Computed values

## alpha-quartz SiO2 (P3221), Be on Si's site, net spin 0 μB at charge 0 and 1 μB at charge -1
HISS results
remark: the spin is unsure; a lower electronic state was found; one vibration describes it poorly; such values missed their lab check
Huang Rhys factor (charge 0, from the geometry of charge -1): 70
effective phonon energy (charge 0, along the 0/-1 configuration coordinate): 42 meV
Huang Rhys factor (charge -1, from the geometry of charge 0): 270
effective phonon energy (charge -1, along the 0/-1 configuration coordinate): 19 meV

## monoclinic HfO$_{2}$, copper substitutional on hafnium, spin magnetic moments of 1 and 2 μB in charge states 0 and -1, respectively, metastable in charge state -1
DFT (r2SCAN) results
remark: the same atoms are lower as another defect; a lower electronic state was found; one vibration describes it poorly; from an extrapolated curve; such values missed their lab check
Huang Rhys factor (charge 0, from the geometry of charge -1): 36